Calculated properties

Hg$_{4}$CdSe$_{5}$ (space group I$\bar{4}$m2, tetragonal); HSE06+D3; calculated direct band gap 0.18 eV; calculated E$_{g}$ (with SOC) 0.05 eV; calculated density 7.75 g/cm^3; decomposition energy (negative if stable) 3 meV per atom